* ytterbium in #225: r2SCAN density 8.44 g/cm³, formation energy with respect to competing phases 34 meV per atom, DOS at the Fermi level 0.90 per eV per atom [measured: Yb (α): density = 6.977 g/cm³ (293 K)]